DFT results

crystal & symmetry & theory & result \\
\hline
ZnZr₂C & P6₃/mmc & the RPA on formation and cohesion (on r2SCAN's orbitals) & RPA cohesive energy 5.60 eV/atom \\
MgCaSrP₂ & Cmc2₁ & the RPA on formation and cohesion (on r2SCAN's orbitals) & RPA cohesive energy 3.47 eV/atom; formation energy in the random phase approximation -1.24 eV/atom \\
Cd₂Hg & I4/mmm & the RPA on formation and cohesion (on r2SCAN's orbitals) & RPA cohesive energy 0.82 eV/atom; formation energy in the random phase approximation -0.01 eV/atom \\
HgBaS₂ & Pmc2₁ & the RPA on formation and cohesion (on r2SCAN's orbitals) & RPA cohesive energy 3.31 eV/atom; formation energy in the random phase approximation -1.393 eV/atom \\